{"compound": "tetragonal ScAuPd", "space_group": "P4/mmm", "method": "r2SCAN", "volume [Å3/atom]": 17.6}
{"compound": "triclinic Hf4CN2", "space_group": "P1", "system": "P1 order with 75% unlike pairs", "method": "PBEsol", "volume [Å3/atom]": 13.3}
{"compound": "tetragonal Y5LiIn4", "space_group": "P4/mmm", "system": "at 1 GPa", "method": "r2SCAN", "volume [Å3/atom]": 25.8}
{"compound": "rhombohedral SnSi7C2Ge6", "space_group": "R3m", "system": "-0.8% biaxial strain in the (0001) plane", "method": "BEEF-vdW", "volume [Å3/atom]": 19.6}